When B2PN (space group P-4m2) is calculated with revPBE (remark: doubtful: it includes the strain energy of another functional's geometry), the energy relative to the composition-weighted average of BN and BP in their F-43m forms is 527.7 meV per atom.